{"compound": "tetragonal Sc-In-Ga compound Sc₆InGa", "space_group": "P4/mmm, no. 123", "system": "Si substituting for Ga, site fraction 1/4", "method": "r²SCAN", "electronic DOS in a window of about ±0.4 eV centered on the Fermi energy [states/eV per atom]": 1.327}
{"compound": "zirconium selenide (Zr₃Se₄)", "system": "(001) surface slab, thickness ~12 Å, S replacing the outermost Se atoms", "method": "r²SCAN", "electronic DOS in a window of about ±0.2 eV centered on the Fermi energy [states/eV per atom]": 0.312}
{"compound": "rhombohedral titanium chromium nitride (Ti₄CrN₅)", "space_group": "R3̄m, no. 166", "system": "neutral Ti vacancy (site 1 of 2), 40-atom host supercell, chemical potentials taken from the elemental phases", "method": "r²SCAN", "remark": "doubtful: it includes the strain energy of another functional's geometry", "energy of formation [eV]": 2.9}
{"compound": "Mg2AuZn3", "space_group": "R-3m", "system": "Pb substituting for Mg, 25% Pb", "method": "HSE06", "electronic DOS in a window of about ±0.4 eV centered on the Fermi energy [states/eV per atom]": 0.265}
{"compound": "cubic Ti₃HfCN₃", "space_group": "Pm3̄m, no. 221", "system": "neutral N antisite on the C site, 32-atom host supercell, chemical potentials taken from the elemental phases", "method": "r²SCAN", "energy of formation [eV]": -1.5}
{"compound": "trigonal Ni-Cu-In compound Ni₂CuIn₂", "space_group": "P3̄m1, no. 164", "method": "PBEsol+DMFT", "largest screened d-shell local moment in the paramagnetic phase [Bohr magnetons]": 0.065, "largest equal-time local magnetic moment of any d shell [Bohr magnetons]": 0.956}
{"compound": "orthorhombic UBC", "space_group": "Cmcm, no. 63", "system": "neutral B vacancy, 24-atom supercell", "method": "PBEsol", "electronic DOS in a window of about ±0.4 eV centered on the Fermi energy [states/eV per atom]": 1.310}
{"compound": "stannite-type Cu₂ZnGeSe₄", "system": "Sn substituting for Cu, site fraction 1/8", "method": "r²SCAN", "lattice parameter a [Å]": 5.655, "lattice constant c [Å]": 11.45, "average distance from the dopant site to its 4 nearest neighbors [Å]": 2.810, "volume change per atom [%]": 5.174}
{"compound": "trigonal cobalt aluminum silicide (Co₂AlSi₂)", "space_group": "P3̄m1, no. 164", "system": "In substituting for Si, site fraction 1/18", "method": "r²SCAN", "lattice parameter a [Å]": 3.914, "lattice constant c [Å]": 4.622, "average distance from the dopant site to its 11 nearest neighbors [Å]": 2.661, "volume change per atom [%]": 1.912}
{"compound": "tetragonal AgGaS₂", "system": "Bi substituting for Ag, 12.5% Bi doping", "method": "r2SCAN+D3(BJ)-ATM", "calculated widest gap in the density of states around E_F [eV]": 1.188, "calculated gap between the highest occupied and lowest unoccupied levels [eV]": 0.148, "observed": "undoped AgGaS2 (I-42d): band gap 2.56 eV"}
{"compound": "corundum-type V₂O₃", "system": "(101̄1) facet, 6.0 Å slab", "method": "HISS", "electron affinity χ [eV]": 4.0}
{"compound": "tetragonal Ti-Rh-Zn compound TiRh₅Zn₂", "space_group": "I4/mmm, no. 139", "system": "(100) facet, 5.9 Å slab", "method": "LDA", "calculated band gap E_g [eV]": 0.0}
{"compound": "cubic Ba₄As₂Se", "space_group": "Fd3̄m, no. 227", "method": "HSE06", "m_e* [m0]": 0.40}
{"compound": "tetragonal Mg-Pt-Pd compound MgPt₄Pd₄", "space_group": "I4/mmm, no. 139", "method": "PBEsol", "lowest optical phonon frequency at Γ (imaginary shown as negative) [cm^-1]": 97.90}
{"compound": "tetragonal Zr-Ti-Fe compound ZrTi₂Fe₃", "space_group": "P4/mmm, no. 123", "system": "neutral Ti vacancy, 54-atom supercell", "method": "PBEsol", "remark": "doubtful", "electronic DOS in a window of about ±0.4 eV centered on the Fermi energy [states/eV per atom]": 0.585}
{"compound": "hexagonal Zr-In-Pb compound Zr₅InPb₃", "space_group": "P6₃/mcm, no. 193", "system": "Sn substituting for In, site fraction 1/4", "method": "LDA", "electronic DOS in a window of about ±0.4 eV centered on the Fermi energy [states/eV per atom]": 0.684}
{"compound": "monoclinic In₄AsSb₃", "space_group": "C2/m, no. 12", "method": "PBEsol", "enthalpy of formation [eV/atom]": 0.0}
{"compound": "La2CrAl3", "space_group": "P63/mmc", "system": "(10-10) surface, 9.9 Å film", "method": "r2SCAN+rVV10", "vacuum work function [eV]": 2.9}
{"compound": "tetragonal Ga-Al-Bi compound GaAlBi₂", "space_group": "I4̄2d, no. 122", "method": "PBEsol", "lowest optical phonon frequency at Γ (imaginary shown as negative) [cm^-1]": 34.07}
{"compound": "trigonal Ni-In compound Ni₂In₃", "space_group": "P3̄m1, no. 164", "system": "W substituting for Ni, site fraction 1/12", "method": "r²SCAN", "remark": "doubtful", "substitution energy [eV]": 2.9}
{"compound": "orthorhombic Y-Cu-Al compound YCu₃Al₂", "space_group": "Cmcm, no. 63", "system": "Lu substituting for Y, site fraction 1/4", "method": "r²SCAN", "substitution energy [eV]": 0.3}
{"compound": "tetragonal Cs₂Rb₂Cd₄Sb₃As", "space_group": "I4mm, no. 107", "method": "PBEsol", "polycrystalline P-wave velocity [km s⁻¹]": 2.537, "transverse wave speed c_T in a polycrystalline solid [km s⁻¹]": 1.437, "θ_D from elastic constants [K]": 147.9}
{"compound": "orthorhombic La-Cu-Ga-Sn compound La₂Cu₄Ga₃Sn", "space_group": "C222, no. 21", "system": "Au substituting for Ga (5-fold site), site fraction 1/9", "method": "HSE06", "substitution energy [eV]": 0.3}
{"compound": "tetragonal La-Pd-Ga compound LaPd₂Ga₂", "space_group": "P4/nmm, no. 129", "system": "(100) facet, 6.6 Å slab", "method": "PET-OMAD-S (machine-learned potential)", "surface formation energy [J/m2]": 1.0}